First-principles data

Q: What does MACE-MPA-0 (machine-learned potential) give for Mn2OTe (P3m1) (remark: doubtful: it relaxed to a cell whose proportions differ from the given one's by over 8%)?
A: The shear modulus (Hill average) is 11.54 GPa, the Young's modulus (Hill average) is 32.14 GPa, the elastic constant C11 is 60.41 GPa, the elastic constant C12 is 32.61 GPa, the elastic constant C13 is 41.19 GPa and the elastic constant C33 is 126.5 GPa.